According to ωB97M-V//ωB97X-D3(BJ), gaseous Pt(C2Me2)(CO)2 (name: (2-butyne)dicarbonylplatinum) (remark: more diffuse functions might bind the anion more; the ion is at best metastable) has a proportion of C 2p character in the extra electron's orbital in the optimised anion structure of 56 %, a proportion of O 2p character in the extra electron's orbital in the optimised anion structure of 17 %, a proportion of Pt 5d character in the extra electron's orbital in the optimised anion structure of 7 %, a fraction of the relaxed anion's excess-electron orbital outside the occupied free-atom shells of 19 % and an rms radius of the added electron's orbital at the anion equilibrium geometry of 2.6 Å.